Computed values

Crystal	Space group	System	Method	Remark	Result	experimental value
NbSi5C6	P3m1	-	PBEsol	-	density of states within about 0.4 eV of the Fermi level 0.200 states/eV per atom	-
K2MnCoF6	P4/mmm	uniaxial [100] strain of +1.6%	PET-OMat-S (machine-learned potential)	not the ground state	volume 14.9 Å³ per atom	-
Ga3As2Sb	I-4m2	-	PBEsol	-	formation energy -0.21 eV per atom	-
Co4NiSi10	C2/m	+0.8% uniaxial strain along [001]	PBE	-	density of states within about 0.4 eV of the Fermi level 0.290 states/eV per atom; energy relative to the unstrained cell 0.358 meV/atom; uniaxial stress, positive in tension 1.090 GPa	-
TiMo3Fe8	P3m1	-	r²SCAN	doubtful: it includes the strain energy of another functional's geometry	formation energy 0.37 eV per atom	-
SnGe3C4	C2/m	-	PBE	-	formation energy 0.60 eV per atom	-
InAlSe3	R-3c	-	PBE	-	lattice constant a 6.797 Å; lattice constant c 17.68 Å; density 5.334 g/cm³; mean distance to the nearest neighbour 2.585 Å; shortest distance from Al to its first shell of neighbours 2.583 Å; longest distance from Al to its first shell of neighbours 2.583 Å	-
ordered Hf0.5Ti0.5N	P4/mmm	-	SevenNet-0 (machine-learned potential)	without LO-TO splitting	highest zone-center phonon frequency 408 cm⁻¹	-
Zn3SeTe2	P-3m1	-	PBEsol	-	density of states within about 0.2 eV of the Fermi level 0.417 states/eV per atom	-
HfNiGeSi	Pm	(001) plane strained biaxially by -1.2%	PBE	-	longest distance from Si to its first shell of neighbours 2.414 Å; strain normal to the (001) plane 1.142 %	-
ScBAs2	Cm	-3% biaxial strain in the (001) plane	PBE	doubtful: the average over energy may be far from the value at the Fermi level itself, and can even change the other way	density of states within about 0.4 eV of the Fermi level 0.251 states/eV per atom	-
In4GaSb2As3	R3m	-	rSCAN	doubtful: it includes the strain energy of another functional's geometry	formation energy -0.31 eV per atom	-
MnSe2	Pa-3	-	HSE03	not the ground state	net magnetic moment 0.34 μB per atom	MnSe2 (P-3m1): saturation moment per atom = 1.3 μB (monolayer, film, approximate, MBE-grown on GaSe-seeded GaAs)
beta-Sn3N4	P63/m	+1% uniaxial strain along [0001]	CHGNet 0.3.0 (machine-learned potential)	-	energy relative to the unstrained cell 0.519 meV/atom; uniaxial stress, positive in tension 0.846 GPa	-
Cs2HgO2	I4/mmm	(001) plane strained biaxially by -1%	PBE	-	strain normal to the (001) plane 0.703 %	-
trigonal Te	P3121	+2% biaxial strain in the (0001) plane	PET-MAD-S 1.6+D3(BJ) (machine-learned potential)	-	lowest optical phonon at the zone centre (negative if imaginary) 87.45 cm⁻¹	-